| formula | system | method | remark | EA [eV] |
|---|---|---|---|---|
| FSbSe2Sr | 2D sheet | r2SCAN | - | 4.69 |
| ClScTe | 2D sheet, uniaxially strained by +1% along a shortest lattice vector | PBEsol | - | 4.96 |
| SSeV | 2D sheet, isotropic in-plane strain of +0.5% | PBE+U | doubtful | 6.25 |
| InSb3Se3Te3 | 2D sheet, lattice parameters set to BiSb3Se3Te3 values | LDA | doubtful | 5.02 |
| BiSbSeTe2 | sheet | r2SCAN | doubtful | 4.24 |
| GaTe | sheet | PBE0@PBE | - | 3.20 |
| BiScSe2Te | sheet | PBE | doubtful | 3.86 |
| PtS4Se4Sn2Zr | 2D sheet, in-plane uniaxial ε = +3%, ⊥ shortest lattice translation, other dimensions kept constant | PBEsol | - | 5.39 |
| Ga2In4SSe5 | 2D sheet, isotropic in-plane strain of +1.5% | PBE0@PBE | doubtful | 3.84 |
| Ge2S5Sb2 | 2D sheet | HSE06 | - | 4.80 |
| Sb2Se2Te | 2D sheet, isotropic in-plane strain of +0.8% | PBEsol | doubtful | 4.85 |
| Hf2S2SeTe | 2D sheet, isotropic in-plane strain of +0.5% | r2SCAN | - | 4.90 |
| InGaSe2 (indium gallium selenide) | 2D sheet, isotropic in-plane strain of +2% | HSE06 | doubtful | 4.24 |
| Mo2SSe3 | 2D sheet, isotropic in-plane strain of -1.6% | LDA | doubtful | 4.29 |
| LiCuBr2 (lithium copper bromide) | 2D sheet, in-plane uniaxial ε = +0.5%, ⊥ shortest lattice translation | LDA | doubtful: the reference from which the result counts may be unsound | 3.20 |
| As2S3 (arsenic trisulfide) | 2D sheet | PBEsol+D3 | - | 3.84 |
| WS2 (tungsten disulfide) | 2D sheet | PBEsol | - | 3.80 |
| SnSe2 (tin diselenide) | 2D sheet, lattice parameters set to SnS2 values | PBEsol | - | 4.99 |
| Hf2ZrSnS8 (hafnium zirconium tin sulfide) | 2D sheet | LDA | - | 5.82 |
| GeS2Se2Sn | 2D sheet | PBE | doubtful | 5.76 |
| PbSnS2 (lead tin sulfide) | 2D sheet, isotropic in-plane strain of -0.75% | WC | doubtful | 3.45 |
| HfS2Se2Zr | 2D sheet, isotropic in-plane strain of -2% | optB86b-vdW | - | 5.37 |
| In2SSe | 2D sheet, uniaxially strained by +4.8% along a shortest lattice vector | vdW-DF-cx | doubtful | 4.93 |
| AsSbSe2Te | 2D sheet | LDA | doubtful | 4.64 |
| GaSe (gallium selenide) | 2D sheet | PBE0@PBE | - | 3.13 |
| BrINbO | 2D sheet, isotropic in-plane strain of -0.75% | LAK | - | 4.69 |
| TiZr2S6 (titanium zirconium sulfide) | 2D sheet | PBEsol | - | 5.60 |
| SnO | sheet | LDA | - | 2.75 |
| SnSe | sheet, +1.5% biaxial strain in its plane | WC | - | 3.69 |
| GeS (germanium monosulfide) | 2D sheet | PBEsol | - | 3.31 |
| MnBi2Te4 (manganese bismuth telluride) | 2D sheet | RPBE | - | 4.05 |
| BrIPb | 2D sheet | PBEsol | doubtful | 4.12 |